DFT results

Crystal, Space group, System, Method, Remark, Result
amorphous In-Ga-Zn oxide (In:Ga:Zn = 3:1:2), -, "O atom (neighbours Zn at 1.94 Å (which has 4 O), In at 2.08 Å (6 O), In at 2.21 Å (6 O), In at 2.28 Å (6 O); 2.69 Å from the defect) at interstitial H (charge -1; as H on metal; nearest metals In at 1.8 Å, Zn at 2.0 Å, Ga at 2.7 Å, In at 2.8 Å and Zn at 2.9 Å)", LAK ΔSCF on r²SCAN geometries, "not checked against measurements; a learned potential made the glass; usually not the lowest form at this charge; includes a lasting rearrangement of the glass; without the cell's charged background, about 0.2 eV higher per unit of positive charge", ΔBE(O 1s) relative to the O mean in the defect-free film -0.51 eV
rutile TiO2, P42/mnm, "H_i-H_i, charge 0, spin 1, about C1 symmetry, nucleus: Ti with 6 O at 1.99 to 2.04 Å, 7.49 Å from the atom with the most spin", DFT-HSE06, "hardly checked against measurements for such a metal; much of the isotropic part may be the PAW potential's error; the orbital term is left out, and may be large", isotropic HFCC of titanium-47 14.7 MHz